| crystal | symmetry | case | theory | remark | result |
|---|---|---|---|---|---|
| amorphous SiO2 with 4.1 OH per nm² | - | loss peak (mostly the antisymmetric C-H stretch of CH3 bonded to N) in the infrared difference spectrum (after less before, reacting groups only, field normal to the surface, 20 cm-1 line width) of the step O-H* + (O)2Hf(NEtMe)2* → (O)3Hf(NEtMe)* + HNEtMe (earlier: Hf(NEtMe)4 binds at O-H and loses NEtMe as HNEtMe, then the grafted group loses NEtMe as HNEtMe to another O-H), 1.5 nm² cell | r²SCAN+rVV10 | such values missed their lab check in r2SCAN+rVV10; one small patch, and a learned potential made the glass; the product may have lower forms | harm. freq. 3036 1/cm |
| otherwise H-covered Si(001)-2×1 | - | reaction PCl3(g) → PCl2* + Cl* (dissociative adsorption) at neighbouring atoms of two dimers in one row (bare Si and bare Si), 2.36 nm² cell | ωB97M-V//r²SCAN+rVV10 | r2SCAN+rVV10 missed its lab check on barriers | activation energy with respect to the adsorbed reactant 0.09 eV; energy of the transition state above the separated reactants -1.14 eV; reverse activation barrier Ea(rev) 2.62 eV |
| bare Co(0001) | - | band of the symmetric Co-Cl stretch of Cl bonded to three Co (mixed with the motion of the slab's own bonds; one mode per cell) at the reacting site after the step MoOCl4 → MoOCl3* + Cl*, 0.8 nm² cell | DFT (PBEsol) | the product may have lower forms | mean bond distance of the stretching bonds 2.276 Å |
| reaction ZrCp2Cl* → ZrCpCl* + (Cp)* on Si-terminated ZrSi2(021) (axes c < a < b) | - | - | optB88-vdW//rev-vdW-DF2 | the same calculation in rev-vdW-DF2 missed its lab check; DFT didn't follow the whole path | activation energy from the adsorbed reactant 1.05 eV |
| gadolinium-doped Hf0.75Zr0.25O2 in the polar Pca2_1 phase, Gd on 6.25% of cation sites with compensating V_O on 1.56% of O sites | - | stress-free, Hf23Zr7Gd2O63 SQS supercell, one configuration | DFT-LDA | - | tr(ε^S)/3 (static, relative) 22.1; long-axis (a) static dielectric constant, strain-clamped 19.5; static relative permittivity εr along the b axis at constant strain 23.8; clamped static relative permittivity along the polar axis c 23.1 |
| a-InGaZnO4 model prepared by cooling at 270 K/ps | - | O atom (neighbours Ga at 1.92 Å (which has 4 O), Zn at 2.16 Å (4 O), In at 2.16 Å (6 O), In at 2.23 Å (5 O); 1.53 Å from the defect) at an O vacancy (charge +2; the missing O was bonded to 1 In and 2 Ga; nearest metals Ga at 2.0 Å, In at 2.1 Å, In at 2.8 Å, Ga at 3.0 Å and Ga at 3.1 Å) | HSE06 ΔSCF on r²SCAN geometries | not checked against measurements; a learned potential made the glass; without the cell's charged background, about 0.2 eV higher per unit of positive charge | O 1s BE shift vs. mean O BE of the defect-free film 1.20 eV |
| cubic aluminum arsenide | - | Al-on-As antisite defect, spin magnetic moments of 2 and 3 μB in charge states +2 and +1, respectively | HSE06 hybrid DFT | one charge is never the lowest (negative U); such energies were too low in their lab check | photon energy of vertical emission on electron capture at charge +2, if radiative 1.18 eV; vertical photoionization energy for hole emission from charge state +2 0.91 eV |
| unsupported (112) nanosheet comprising 8 cationic layers of t-Hf0.5Zr0.5O2 (P42/nmc) | - | indices based on a 3.6 × 3.6 × 5.2 Å unit cell, layered Hf/Zr ordering, 3 adsorbed HCl per face, 37 Å² surface cell | r²SCAN+rVV10 | not checked against measurements; it may have no barrier to the lower form; sensitive to the arrangement of H; only metastable | layer-resolved ECoN, cation layer 7 from the higher-E_vac surface 6.3; layer-resolved ECoN, cation layer 8 from the higher-E_vac surface 6.4 |
| amorphous indium zinc oxide with an atomic In:Zn ratio of 2:1 | - | hydroxyl's O at interstitial H (charge +1) | r²SCAN with a full core hole | such values missed their lab check; a learned potential made the glass; some sites aren't minima in HSE06; some sites include a lasting rearrangement of the glass | dispersion (1 s.d.) of oxygen K-edge X-ray absorption centroids across 32 sites 0.23 eV; mean O K-edge centroid energy for O bonded to 2 In (5 sites, 528–548 eV window, 1 eV broadening, calibrated against the experimental ZnO peak) 539.32 eV; centroid of the O K-edge X-ray absorption spectrum from 528 to 548 eV, broadened by 1 eV, aligned to the experimental peak of ZnO and averaged over the 10 O sites coordinated by 2 In and 1 Zn 539.35 eV; mean O K-edge centroid energy for O bonded to 3 In (10 sites, 528–548 eV window, 1 eV broadening, calibrated against the experimental ZnO peak) 539.23 eV; centroid of the O K-edge X-ray absorption spectrum from 528 to 548 eV, broadened by 1 eV, aligned to the experimental peak of ZnO and averaged over the 3 O sites coordinated by 1 In and 1 Zn 539.12 eV; centroid of the O K-edge X-ray absorption spectrum from 528 to 548 eV, broadened by 1 eV, aligned to the experimental peak of ZnO and averaged over the 4 O sites coordinated by 1 In and 2 Zn 539.19 eV |
| gas-phase ion-pair formation e⁻ + VCpF → VCp⁺ + F⁻ + e⁻ | - | - | B2GP-PLYP-D3(BJ)//ωB97X-D3(BJ) | not checked against measurements | minimum energy thermochemically required for the reaction at 0 K 8.90 eV |
| gas-phase product complex of the ligand metathesis Pt(acac)2 + SiH2I2 → Pt(acac)I + SiH2IOC(CH3)(CHC(CH3)(O)) | - | singlet; acac: acetylacetonate | ωB97X-D3(BJ) | - | scissile Pt–O bond distance 3.12 Å; Pt-O Mayer bond order (bond broken by the reaction) 0.00; scissile Si–I bond distance 3.85 Å; Si-I Mayer bond order (bond broken by the reaction) 0.04; Pt–I distance (bond formed in the reaction) 2.58 Å; Pt-I Mayer bond order (bond formed by the reaction) 0.79 |
| β-Si3N4(10-10) with 4.5 NH2 and 4.5 NH per nm² | - | band of the antisymmetric C-H stretch of CH3 bonded to N (the 3rd highest in wavenumber of 3 such; one mode per cell) at the reacting site after the step N-H* + Hf(NMe2)4 → N-Hf(NMe2)3* + HNMe2, 1.3 nm² cell | r²SCAN+rVV10 | not checked against measurements; the product may have lower forms | IR intensity per cell from the dynamic dipole normal to the surface 17 km/mol |
| reaction HfCpCl2* → HfCpCl* + Cl* on Hf/N-terminated HfN(100) | - | - | harmonic transition-state theory on optB88-vdW//rev-vdW-DF2 | the same calculation in rev-vdW-DF2 missed its lab check on barriers | log10(k1/s⁻¹), forward step, T = 200 °C 7.6; log10(k1/s⁻¹), forward step, T = 300 °C 8.4; log10(k1/s⁻¹), forward step, T = 400 °C 9.0; log₁₀(k_−1/s⁻¹), reverse step, per site with θ = 1 for each reacting adsorbate, T = 300 °C 8.2 |
| zinc-blende gallium arsenide | - | H–B complex (H_i–B_Ga), charge 0, spin 1/2, about C3v symmetry, nucleus: Ga with 4 As at 2.44 to 2.46 Å, 5.95 Å from the atom with the most spin, mean of 3 alike | HSE06 hybrid DFT | - | atomic spin population (Voronoi partitioning) 0.013 electrons; site-projected net spin of s character (PAW sphere) 0.003 electrons; PAW-sphere p spin population of the atom 0.008 electrons; Nd↑ − Nd↓ in the atom's PAW sphere 0.001 electrons |
| ZnSe (F-43m) with Li on 6.25% of the Zn sites (1.4×10²¹ cm⁻³) | - | periodic array of neutral dopants, at the undoped r2SCAN lattice, no spin-orbit coupling | r2SCAN meta-GGA | not checked against measurements | band velocity renormalization v/v_undoped at the Fermi surface (corrected for Brillouin-zone folding) 0.94; unfolded spectral weight at the Fermi wave vector kF 92 %; Li band character at EF 0.9 %; band weight on replaced host atom (undoped, at FS) 1.4 % |
| Mo3Al | Pm-3n | dissolved Au, rich limits set by the pure elements or spontaneous vacancies, ignoring other compounds | r2SCAN meta-GGA | this method missed its lab check; this route is in doubt | Mo-rich equilibrium activation enthalpy of diffusion via V_Mo, with its most stable site as the zero of energy 6.75 eV; Q (V_Mo mechanism, equilibrium, Al-rich, from the most stable site) 5.29 eV |
| ZrC (zirconium carbide) | Fm-3m, no. 225 | K diffusion by exchange with a vacancy, Zr-site species + V_Zr pair, chemical-potential range cut off by elemental precipitation or spontaneous vacancies, stability against other compounds not imposed | r2SCAN meta-GGA | this method missed its lab check; a lower path may be missing; diffusion in real samples may be far faster | activation energy for diffusion including vacancy formation in the zirconium-rich limit 7.52 eV; activation energy for diffusion including vacancy formation in the carbon-rich limit 6.38 eV |
| aqueous half-reaction [Fe(C10H12N2O8)(H2O)]⁻ + e⁻ ⇌ [Fe(C10H12N2O8)]²⁻ + H2O | - | ligand, in any protonation state: ethylenediaminetetraacetate | LC-ωPBE-D3(BJ)/SMD//B3LYP-D4 with no outer waters and a literature proton hydration energy | the same calculation in ωB97M-V/SMD missed its lab check; the method's mean absolute error on like measurements is 0.44 V | E°_red (vs. SHE) 0.36 V |
| monoclinic zirconium dioxide | P2_1/c, no. 14 | Y dopant on a Zr site, charge +1, spin 1, about C1 symmetry, nucleus: Zr with 7 O at 2.09 to 2.17 Å, 2.17 Å from the atom with the most spin | PBEsol on HSE06 geometries | a lower, rearranged state exists | atomic spin population (Voronoi partitioning) -0.024 electrons |
| TiN (titanium nitride) | Fm-3m, no. 225 | cleavage along a (100) plane doped with P at N sites, P at 2.79 atoms per nm² = 1 per 4 primitive cells of the plane, no net charge, fracture between atomic planes spaced 2.12 Å, Ti+N-terminated on both sides | PBEsol on rescaled r²SCAN geometries | not checked against measurements | change in relaxed cleavage energy per phosphorus atom (energy of segregation from the crystal to the cleaved surface, negative means embrittlement) -3.43 eV; relaxed (W_sep − W_sep,pure)/W_sep,pure -52.2 %; energy per unit cross-sectional area to cleave into two relaxed surfaces 1.422 J m-2 |
| interstitial aluminum impurity in amorphous hydrogenated carbon (a-C:H, 36% H) | - | defect charge 0, ensemble average over cells | r2SCAN meta-GGA | the glass is a bond-switching model; charge or spin leaves the guest in some cells | QTAIM charge of Al at the transition state of migration 1.00 e; net spin moment at the migration saddle point 1 μ_B; minimum Al–neighbour separation at the saddle point of the migration path 1.77 Å; saddle-point strain energy of the amorphous network during migration 2.69 eV |
| NF3 adsorbed on hydroxylated bixbyite In2O3(111), with 3.4 bridging OH per nm² | - | coverage 0.56 per nm², intact | HSE06-D3//r²SCAN+rVV10 | not checked against measurements; at best metastable, as a reacted form is lower in r2SCAN+rVV10 | adsorption energy (negative if bound) -0.27 eV |
| amorphous mixed oxide of indium, gallium and zinc in the atomic proportions 2:3:1 | - | O atom (of a hydroxyl; neighbours In at 2.11 Å (which has 5 O), In at 2.46 Å (6 O), In at 2.51 Å (5 O); H at 0.977 Å; 0.98 Å from the defect) at interstitial H (charge -1; as a hydroxyl; nearest metals In at 2.6 Å, Ga at 2.8 Å, In at 2.9 Å, Ga at 3.0 Å and In at 3.1 Å) | LAK on r²SCAN geometries | such values missed their lab check; a learned potential made the glass; metals trap two of the electrons, and in HSE06 such forms are almost never as stable as charge +1; includes a lasting rearrangement of the glass; the sign means little, as η is near 1 | ¹⁷O quadrupolar coupling constant C_Q -5.36 MHz; quadrupolar asymmetry parameter ηQ 0.87 |
| aqueous cleavage of the Ge-O bond of Ge(GeH3)(OH)2-OGeH3 (a cluster model of germanium's native oxide) by acid hydrolysis with H3O⁺ | - | 3 additional explicit H₂O, etchant at 1 mol L⁻¹, associative reaction path | r²SCAN-D4/SMD//B3LYP-D4 | this method missed its lab check; probably too high, as the hydronium must stay beside the bond | largest free energy barrier at 25 °C measured from the reactants or any preceding minimum 38.8 kJ mol⁻¹; log10(k_Eyring/s⁻¹) per bond at 25 °C with 1 mol/L etchant 6.0 |
| HfS2 (P-3m1) with 11.1% of the Hf sites occupied by V (1.7×10²¹ cm⁻³) | - | bulk layered compound, periodic impurities in the neutral charge state, lattice vectors from r2SCAN+rVV10 before doping, SOC off | HSE06 on r²SCAN+rVV10 geometries | not checked against measurements | computed band gap Eg of the undoped host 1.851 eV; computed eigenvalue gap between occupied and empty bands of the doped system on the k-mesh used 0.555 eV |
| O-transfer step from adsorbed CCCHCHCO to the Ir(100) surface, CCCHCHCO* → CCHCHCC* + O* | - | - | r²SCAN+rVV10//rev-vdW-DF2 | the same calculation in rev-vdW-DF2 missed its lab check | activation energy from the adsorbed reactant 0.77 eV |
| aqueous cleavage of the Si-O bond of Si(OSiH3)2(O⁻)-OSiH3 (a cluster model of SiO2 in an alkali) by F⁻ | - | 3 additional explicit H₂O, etchant at 1 mol L⁻¹, associative reaction path | ωB97M-V/SMD//B3LYP-D4 | this method missed its lab check; continuum solvation is poor at so high a charge | Gibbs free energy of the reactant complex relative to the separated reactants at 25 °C 26.1 kJ mol⁻¹; G_rel of the 1st TS (forming Si–F bond, 25 °C, zero at separated reactants) 66.5 kJ mol⁻¹; relative Gibbs energy of the intermediate adduct (25 °C, separated reactants taken as zero) 48.7 kJ mol⁻¹; Gibbs energy ΔG of the post-reactive complex relative to the reactants at infinite separation (25 °C) 45.6 kJ mol⁻¹ |
| gallium antimonide-I | - | Sb vacancy, spin magnetic moments of 1 and 0 μB in charge states 0 and -1, respectively | HSE06 + one-dimensional multiphonon theory | one charge is never the lowest (negative U); the same atoms are lower as another defect; one vibration describes it poorly; from an extrapolated curve; near or past the s-wave limit, so it only shows fast capture; such values missed their lab check badly, and real capture can be far faster | hole trapping cross-section at 300 K, direct multiphonon mechanism, trap charge -1 before capture 2.8e-13 cm²; hole trapping cross-section at 150 K, direct multiphonon mechanism, trap charge -1 before capture 6.5e-13 cm²; hole trapping cross-section at 450 K, direct multiphonon mechanism, trap charge -1 before capture 1.6e-13 cm²; nonradiative hole capture coefficient at 300 K, direct multiphonon emission, for a centre initially in charge state -1 4.8e-06 cm³/s; thermal activation energy of σp near 300 K, hole capture by the defect in charge state -1 -0.03 eV |
| diffusion of the Ti self-interstitial along the coincidence interface of C54 TiSi2(001) with Si-terminated 3C-SiC(111) | - | coincidence cell of 3:7 surface cells, in-plane misorientation 10.7°, SiC slab strained by 1.6% and 1%, a axis shortest and c axis longest | RPBE | the same calculation in r2SCAN missed its lab check; an idealized interface; a path might leave an antisite behind | excess migration barrier over bulk for the easiest direction 1.32 eV; migration barrier in the easiest direction minus the bulk's, plus the segregation energy -0.64 eV |
| amorphous indium zinc oxide with an atomic In:Zn ratio of 1:3 | - | H atom (neighbours Zn at 1.67 Å (which has 3 O), In at 2.00 Å (3 O); nearest O at 2.41 and 2.56 Å) at an O vacancy holding one H (charge -1; as H on metal; the missing O was bonded to 3 In and 1 Zn; nearest metals In at 1.6 Å, In at 2.0 Å, Zn at 2.3 Å, In at 2.7 Å and In at 3.6 Å) | r2SCAN meta-GGA | such values missed their lab check, which had only other elements; a learned potential made the glass; it may ionize in a larger cell; metals trap two of the electrons, and in HSE06 such forms are almost never as stable as charge +1 | ²H quadrupole coupling C_Q (eQV_zz/h) 0.056 MHz; quadrupolar asymmetry parameter ηQ 0.31 |
| loss of one N(CH3)2 ligand from adsorbed AlH(N(CH3)2)2, giving AlH(N(CH3)2)* and N(CH3)2*, on Al/Ru-terminated RuAl(110) | - | - | rev-vdW-DF2 | this method puts whole depositions too far uphill | ΔrE for separately adsorbed species 0.34 eV |
| P-4m2 GaAlAs2 with 6.8×10²⁰ Cd atoms/cm³ occupying 6.25% of the Ga positions | - | non-SOC calculation, ordered alloy host at its undoped r2SCAN lattice constants, periodic neutral impurity array | LAK on r²SCAN geometries | not checked against measurements | doping-induced valence band edge shift (aligned at the host cores) 0.122 eV; remaining spectral weight at the top of the valence band 90 %; Cd-projected weight of the valence-band edge 4.0 %; EC(doped) − EC(undoped) with the host cores aligned 0.058 eV; unfolded spectral weight of the conduction band minimum 84 %; Cd contribution to the conduction band minimum 0.3 % |